Pd<sub>2</sub>Se<sub>3</sub>Cl in P-1, #2; r²SCAN+rVV10; calculated bandgap 0.74 eV
SnO (tin(II) oxide) in P2<sub>1</sub>3, #198; an optimally tuned hybrid with spin-orbit coupling; calculated bandgap 3.13 eV [experimental value: SnO (P4/nmm): band gap 0.7 eV]
Pd<sub>3</sub>Si<sub>4</sub>Br<sub>22</sub> in P-1, #2; HSE06; calculated bandgap 2.40 eV
CaCrO<sub>4</sub> (calcium chromate(VI)) in I4<sub>1</sub>/a, #88; HSE06; calculated bandgap 3.58 eV
Rb<sub>2</sub>AuScCl<sub>6</sub> in Fm-3m, #225; HSE06; calculated bandgap 3.36 eV
Cs<sub>2</sub>CrO<sub>4</sub> (dicesium chromate) in C2/m, #12; r²SCAN; calculated bandgap 3.45 eV
KNiO<sub>2</sub> in I-42d, #122; r²SCAN; calculated bandgap 1.14 eV
LuPt<sub>4</sub>Al in I4/mmm, #139; r²SCAN; calculated bandgap 0.00 eV
SiHS in Fdd2, #43; r²SCAN; calculated bandgap 3.78 eV
HfOI in Pmmn; r²SCAN+rVV10; calculated bandgap 0.00 eV
NdCoGe in P4/nmm, #129; r²SCAN (remark: 4f levels left out); calculated bandgap 0.00 eV
Gd<sub>2</sub>Pd<sub>11</sub>Tl<sub>3</sub> in Pmmm, #47; r²SCAN; calculated bandgap 0.00 eV